* amorphous HfO2 with 6.7×10¹⁴ OH/cm², reaction [C2H5O]* + HfCl4 → Cl* + [C2H5O]HfCl3 at a full inhibitor layer of ethanol (bound by EtOH + OH* → C2H5O* + H2O; 5.9 per nm²), 1.19 nm² cell: r2SCAN+rVV10 (remark: not checked against measurements; from a constrained structure, not a true saddle; one patch of a glass that a learned potential made; the top may be a constrained point on the way into the layer) transition-state energy (relative to the separated reactants) -0.11 eV
* methylated amorphous SiO2 (a model of SiOCH), with 2.8 Si-CH3 and 1.4 OH per nm², reaction O-[C3H9Si]* + Ru(EtCp)2 → O-Ru(EtCp)* + [C3H9Si]EtCp (Ru(EtCp)2 = bis(ethylcyclopentadienyl)ruthenium) at a full inhibitor layer of (diethylamino)trimethylsilane (bound by SiMe3(NEt2) + H* → SiC3H9* + C4H11N; 0.7 per nm²), 1.45 nm² cell: optB88-vdW//r2SCAN+rVV10 (remark: not checked against measurements; from a constrained structure, not a true saddle; one patch of a glass that a learned potential made; the slab may have a lower form) transition-state energy (relative to the separated reactants) 3.34 eV, activation barrier (from the adsorbed state) 4.42 eV
* amorphous Al2O3 with 7.2 OH per nm², reaction Ru(tmm)(CO)3 → Ru(tmm)(CO)2* + CO (Ru(tmm)(CO)3 = tricarbonyl(trimethylenemethane)ruthenium) at a full inhibitor layer of bis(dimethylamino)dimethylsilane (bound by SiMe2(NMe2)2 + H* → SiC4H12N* + C2H7N; 1.8 per nm²), less one molecule per cell,, 1.11 nm² cell: r2SCAN+rVV10 (remark: not checked against measurements; an unconfirmed saddle; one patch of a glass that a learned potential made; the slab has a lower form) transition-state energy (relative to the separated reactants) 0.85 eV, activation barrier (from the adsorbed state) 1.66 eV, shift of the transition-state energy by the inhibitor (inhibited less uninhibited surface, each at its best site) 0.07 eV
* TiN(100) (clean surface), reaction [C6H6N]* + SiH2I2 → I* + [C6H6N]SiH2I* at a full inhibitor layer of aniline (bound by aniline → C6H6N* + ½ H2; 4.5 per nm²), less one molecule per cell,, 1.78 nm² cell: r2SCAN+rVV10 (remark: not checked against measurements) transition-state energy (relative to the separated reactants) 0.48 eV, activation barrier (from the adsorbed state) 1.25 eV
* NH2/NH-terminated amorphous Si3N4 (4.3 NH2/nm², 4.3 NH/nm²), reaction RuO4 → RuO4* (in which the surface's Si-N bond parts) at a full inhibitor layer of trichloro(propyl)silane (bound by Si(nPr)Cl3 + H* → SiC3H7Cl2* + HCl; 2.6 per nm²), less one molecule per cell,, 1.16 nm² cell: r2SCAN+rVV10 (remark: not checked against measurements; a structure isn't fully relaxed; from a constrained structure, not a true saddle; its edge-sharing tetrahedra may be unusually reactive; its electronic state is in doubt; one patch of a glass that a learned potential made; the slab has a lower form) transition-state energy (relative to the separated reactants) 2.93 eV, activation barrier (from the adsorbed state) 3.54 eV, shift of the transition-state energy by the inhibitor (inhibited less uninhibited surface, each at its best site) 2.53 eV
* bare Ru(0001) slab, reaction Ru(tmm)(CO)3 → Ru(tmm)(CO)2* + CO* (Ru(tmm)(CO)3 = tricarbonyl(trimethylenemethane)ruthenium) at a full inhibitor layer of benzotriazole (bound by benzotriazole → C6H5N3*; 1.9 per nm²), 1.57 nm² cell: r2SCAN+rVV10 (remark: not checked against measurements; from a constrained structure, not a true saddle; the inhibitors move aside, over an unknown barrier) transition-state energy (relative to the separated reactants) -2.14 eV, shift of the transition-state energy by the inhibitor (inhibited less uninhibited surface, each at its best site) 1.80 eV
* bare Mo(110), reaction [C2H5O]* + Mo(cht)(CO)3 → [C2H5O]Mo(cht)(CO)2* + CO (Mo(cht)(CO)3 = tricarbonyl(cycloheptatriene)molybdenum) at a full inhibitor layer of ethanol (bound by EtOH → C2H5O* + ½ H2; 5.9 per nm²), 1.54 nm² cell: rev-vdW-DF2//r2SCAN+rVV10 (remark: not checked against measurements; from a constrained structure, not a true saddle; the constraint may raise the top) transition-state energy (relative to the separated reactants) 2.08 eV, activation barrier (from the adsorbed state) 2.60 eV
* amorphous Ta2O5 with 4.7 OH per nm², reaction O-H* + Ru(EtCp)2 → O-Ru(EtCp)* + EtCpH (Ru(EtCp)2 = bis(ethylcyclopentadienyl)ruthenium) at a full inhibitor layer of ethanol (bound by EtOH + OH* → C2H5O* + H2O; 4.7 per nm²), less one molecule per cell,, 1.27 nm² cell: HSE06-D3(BJ)//r2SCAN+rVV10 (remark: not checked against measurements; from a constrained structure, not a true saddle; one patch of a glass that a learned potential made; the slab has a lower form) transition-state energy (relative to the separated reactants) 1.08 eV, activation barrier (from the adsorbed state) 2.01 eV, shift of the transition-state energy by the inhibitor (inhibited less uninhibited surface, each at its best site) 0.99 eV